HfTi₂Cu₃Ga₃ (Amm2, no. 38); HSE06; volume: 15.1 Å³/atom
Y3N2 (R-3m); PET-OMat-S (machine-learned potential); volume: 18.6 Å³/atom
Zr₈C₄N (R3̄m, no. 166); HSE06; volume: 15.6 Å³/atom
Sr₂NiPt₃SiGe₃ (P4̄m2, no. 115); r2SCAN; volume: 18.9 Å³/atom
Ga₅PSb₄ (Imm2, no. 44); HSE06; volume: 27.0 Å³/atom
cubic antiperovskite Na₃SeH; PBEsol; volume: 18.2 Å³/atom
TiMo2Si2Ge4 (C2); r2SCAN; volume: 14.7 Å³/atom
Ba3SrCu2As2O2 (Pm); SOGGA11; volume: 25.1 Å³/atom
Cd₅HgS₃Se₃ (Cm, no. 8); PET-OMAD-S (machine-learned potential); volume: 26.5 Å³/atom
TaPd₉In₂ (I4/mmm, no. 139); MACE-MPA-0 (machine-learned potential); volume: 16.2 Å³/atom
Li6P2Te3Se5 (P1); PBEsol; volume: 24.6 Å³/atom
Cu₃Ga (Pm3̄m, no. 221); PBEsol; volume: 12.0 Å³/atom
AlIn₃Ge₄O₁₄ (R3̄m, no. 166); r2SCAN; volume: 10.2 Å³/atom
V2W5 (C2/m); PBEsol; volume: 14.9 Å³/atom
BaPbSr₂Hf₂S₈ (Amm2, no. 38); HISS; volume: 26.1 Å³/atom
V₆W (P1̄, no. 2); PET-OMat-S (machine-learned potential); volume: 13.8 Å³/atom
Sc₃Sb₂S (P3̄m1, no. 164); r2SCAN; volume: 22.7 Å³/atom
Ga4Al6P2Sb3As5 (C2); HSE06; volume: 24.1 Å³/atom
Ba₄SnS₅ (I4/m, no. 87); PET-OMat-S (machine-learned potential); volume: 32.0 Å³/atom
Ni₉Hf₇Ti₂ (Cm, no. 8); PBEsol; volume: 14.9 Å³/atom
NaAg₃ZrSe₃S (R3m, no. 160); r2SCAN+rVV10; volume: 26.5 Å³/atom
clinopyroxene CaFeGe₂O₆; PET-OMat-S (machine-learned potential); volume: 12.7 Å³/atom
InFe₂Co₉N₃ (P3̄m1, no. 164); r2SCAN; volume: 10.6 Å³/atom
Fe₅CoNi₄ (P4/mmm, no. 123); r2SCAN; volume: 11.2 Å³/atom
Hf₂Cu₂GeSiBi₂ (P4̄m2, no. 115); PET-OMat-S (machine-learned potential); volume: 19.7 Å³/atom
TeSe₂ (R3̄m, no. 166); r2SCAN+D3(BJ); volume: 28.0 Å³/atom
In₃BNP₃ (Cm, no. 8); PBEsol; volume: 18.5 Å³/atom
Si₃Ge₂Sn (I4̄m2, no. 119); PBEsol; volume: 23.0 Å³/atom
LiSnBr₃ (R3c, no. 161); PBEsol; volume: 28.3 Å³/atom
Mn₄FeNi₅ (P4/mmm, no. 123); r2SCAN; volume: 12.2 Å³/atom
Pb₃Sn₂Se₅ (R3̄m, no. 166); PET-OMAD-S (machine-learned potential); volume: 27.6 Å³/atom
Rb₄Mg₄BiAs₃ (I4mm, no. 107); HSE06; volume: 30.8 Å³/atom